With r2SCAN, we obtain for orthorhombic Gd(CN₂)F [Pnma, no. 62] an energy of formation of -1.76 eV/atom.

With r2SCAN, we obtain for VW3Hg [P4/nmm] an energy of formation of 0.08 eV/atom.

Calculations on AgZn2GaTe4 [I-42m] with r2SCAN+rVV10 yield an energy of formation of -0.41 eV/atom.

Calculations on orthorhombic Sc₄ZrN₅ [Immm, no. 71] with r2SCAN yield an energy of formation of -2.17 eV/atom.

With r2SCAN, we obtain for chalcopyrite-ordered In₀.₅Ga₀.₅As an energy of formation of -0.41 eV/atom.

Calculations on BaYAuTe3 [Cmcm] with r2SCAN+rVV10 yield an energy of formation of -1.45 eV/atom.

Calculations on tetragonal CaLa₂AlBr₃ [P4/mmm, no. 123] with r2SCAN+rVV10 yield an energy of formation of -1.48 eV/atom.

With r2SCAN, we obtain for orthorhombic Mg₂Pd₅Te [Pbam, no. 55] an energy of formation of -0.56 eV/atom.

With r2SCAN, we obtain for cubic ordered Zr₀.₅Ti₀.₅Co [Fm3̄m, no. 225] an energy of formation of -0.32 eV/atom.

With r2SCAN, we obtain for hexagonal Ta₄CN₃ [P6₃/mmc, no. 194] an energy of formation of -1.07 eV/atom.

With HSE06, we obtain for orthorhombic strontium metatantalate [Aea2, no. 41] an energy of formation of -3.08 eV/atom.

With HSE06, we obtain for hexagonal KCuTe [P6₃/mmc, no. 194] an energy of formation of -0.76 eV/atom.